With r2SCAN meta-GGA, we obtain for an O atom (bonded to 1 In and 2 Ga; 2.97 Å from the defect) at an O vacancy (charge 0; the missing O was bonded to 1 Ga and 2 Zn; nearest metals Ga at 1.6 Å, Zn at 1.7 Å, Zn at 2.1 Å, Zn at 2.9 Å and Ga at 3.0 Å) in a-InGaZnO4 (low density, 5.24 g/cc) (remark: not checked against measurements; a learned potential made the glass; includes a lasting rearrangement of the glass; with the core hole its sign may differ) an initial-state O 1s binding-energy shift (relative to its element's mean in the defect-free film) of 0.28 eV and an initial-state O 1s binding-energy shift (relative to the same atom without the defect) of -0.06 eV.